DFT results

r²SCAN predicts that CdZn(SCN)₄ [#82] has a C–N nearest-neighbor distance of 1.16 Å, a C–S nearest-neighbor distance of 1.64 Å, a Zn–N nearest-neighbor distance of 1.95 Å and a Cd–S nearest-neighbor distance of 2.58 Å.

r2SCAN+U predicts that Ti₂VO₃(PO₄) [#1] has a hydrostatic pressure coefficient of the energy gap of -7.2 meV/GPa, a calculated slope of E_g versus the natural logarithm of volume of 0.93 eV, a calculated derivative of the smallest direct gap with respect to ln V of 0.98 eV, a d ln μ/d ln V of the magnetic moment μ of 0.10 and a bulk modulus (K) of 130 GPa.

r2SCAN+rVV10 shifted to the HSE06 gap gives In₃AsSe₃ [#8] a long-wavelength limit of the optical refractive index n_∞ of 2.78, a clamped-ion dielectric permittivity ε(∞) of 7.72, a n(589 nm) of 3.08, a double refraction at long wavelengths of 0.029, an optical anisotropy Δn (589 nm) of 0.180 and a lowest photon energy with direct absorption coefficient α_dir ≥ 1 μm⁻¹ of 1.15 eV.

r²SCAN gives ZrTaAlC [#164] a partial DOS of Zr 4d states at E_F per eV and Zr atom of 0.38, a partial DOS of Ta 5d states at E_F per eV and Ta atom of 0.69, a partial DOS of Al 3p states at E_F per eV and Al atom of 0.11 and a partial DOS of C 2p states at E_F per eV and C atom of 0.035.

r²SCAN gives YCrGa₅ [#123] a Cr–Ga nearest-neighbor distance of 2.55 Å, a d_NN(Ga–Ga) of 2.75 Å and an Y–Ga nearest-neighbor distance of 3.01 Å.

r²SCAN predicts that HgThV₂O₈ [#119] has a Th-site V_zz of 12.6 ×10²¹ V/m², a Th-site field-gradient asymmetry parameter of 0.00, a magnitude of C_Q(Th) of 945 MHz and a frequency of the uppermost Th NQR line of 284 MHz.

r2SCAN+rVV10 gives Ag2MgP2S6 [C2/c] a C46 of -0.3 GPa.

r²SCAN predicts that Ti₂Co₂Ir₂ZnAl [#115] (remark: metallic, and in good metals electrons carry most of the heat) has a Pugh's ratio B/G of 2.38, a longitudinal speed of sound of 5.43 km/s, a shear wave velocity of 2.82 km/s, an average sound velocity of 3.15 km/s, a Debye characteristic temperature of 396 K and a minimum lattice thermal conductivity κ_min of 1.1 W m-1 K-1.

HSE predicts that CsCaCuBr4 [P21/m] has a calculated bandgap energy of 4.12 eV.

r²SCAN predicts that ScHf2ZnN [P4/mmm] has a ratio of absorption cross-section to particle volume for a small sphere suspended in water at wavelengths of 400 to 700 nm of 11 μm²/μm³ and a ratio of absorption cross-section to particle volume for a small sphere suspended in water at wavelengths of 700 to 1350 nm of 3.8 μm²/μm³.

r2SCAN+rVV10 gives C₂₀H₁₈CdN₂O₁₀ [#2] a m_h* (DOS) of 4.9 m0, a N_V (300 K) of 2.7e+20 cm^-3 and an E(VB) − E(VB−1) of 0.27 eV.

r²SCAN gives ZnTi4N2S [P-6m2] a Zn 3d electron count per atom (filled states) of 9.9, a zinc 3d band centre (filled states only, Fermi level at zero) of -6.93 eV, a Ti 3d electron count per atom (filled states) of 2.8, a titanium 3d band centre (filled states only, Fermi level at zero) of -2.80 eV, a N 2p electron count per atom (filled states) of 4.2 and a nitrogen 2p band centre (filled states only, Fermi level at zero) of -5.64 eV.